Calculated properties

SrBeSiO4 [I-4] / a fit to the RPA's screening (on r2SCAN's bands) / reciprocal screening length: 1.43 Å⁻¹
Ga4SbAs2P [I-42m] / a fit to the RPA's screening (on r2SCAN's bands) / reciprocal screening length: 1.19 Å⁻¹
CaMg2Sb2 [No. 164] / a fit to the RPA's screening (on r2SCAN's bands) / reciprocal screening length: 1.12 Å⁻¹
Ag2In2SiSe6 [No. 9] / a fit to the RPA's screening (on r2SCAN's bands) / reciprocal screening length: 1.20 Å⁻¹
ordered Mg0.5Zn0.5GeAs2 [No. 82] / a fit to the RPA's screening (on r2SCAN's bands) / reciprocal screening length: 1.17 Å⁻¹
Ta3Ir3ZnSb2 [Imm2] / a fit to the RPA's screening (on r2SCAN's bands) / reciprocal screening length: 1.41 Å⁻¹
RbSrSb [No. 129] / a fit to the RPA's screening (on r2SCAN's bands) / reciprocal screening length: 1.05 Å⁻¹
Ag5AsS4Cl2 [No. 38] / a fit to the RPA's screening (on r2SCAN's bands) / reciprocal screening length: 1.29 Å⁻¹
cubic CsSnBr3 [No. 221] / a fit to the RPA's screening (on r2SCAN's bands) / reciprocal screening length: 1.03 Å⁻¹
RbCd2SbBr2 [No. 115] / a fit to the RPA's screening (on r2SCAN's bands) / reciprocal screening length: 1.10 Å⁻¹
ordered TlI1.5Br0.5 [No. 12] / a fit to the RPA's screening (on r2SCAN's bands) / reciprocal screening length: 1.13 Å⁻¹
K2ZnGeS4 [I-4] / a fit to the RPA's screening (on r2SCAN's bands) / reciprocal screening length: 1.21 Å⁻¹
ICl3 [No. 2] / a fit to the RPA's screening (on r2SCAN's bands) / reciprocal screening length: 1.20 Å⁻¹
CaMg2N2 [No. 164] / a fit to the RPA's screening (on r2SCAN's bands) / reciprocal screening length: 1.32 Å⁻¹
Cs2SrH4 [No. 139] / a fit to the RPA's screening (on r2SCAN's bands) / reciprocal screening length: 1.14 Å⁻¹
Na2TlBO3 [No. 59] / a fit to the RPA's screening (on r2SCAN's bands) / reciprocal screening length: 1.26 Å⁻¹
MgAl2Se4 [R-3m] / a fit to the RPA's screening (on r2SCAN's bands) / reciprocal screening length: 1.19 Å⁻¹
LiPbLaCl6 [No. 143] / a fit to the RPA's screening (on r2SCAN's bands) / reciprocal screening length: 1.29 Å⁻¹
ordered Cs0.5Li0.5Br [No. 129] / a fit to the RPA's screening (on r2SCAN's bands) / reciprocal screening length: 1.19 Å⁻¹
PbCdGeS4 [No. 82] / a fit to the RPA's screening (on r2SCAN's bands) / reciprocal screening length: 1.23 Å⁻¹
BaHgS2 [No. 26] / a fit to the RPA's screening (on r2SCAN's bands) / reciprocal screening length: 1.23 Å⁻¹
KSnH3 [No. 8] / a fit to the RPA's screening (on r2SCAN's bands) / reciprocal screening length: 1.10 Å⁻¹
Na3PS4 [No. 31] / a fit to the RPA's screening (on r2SCAN's bands) / reciprocal screening length: 1.15 Å⁻¹
CsSnCl3 [No. 160] / a fit to the RPA's screening (on r2SCAN's bands) / reciprocal screening length: 1.11 Å⁻¹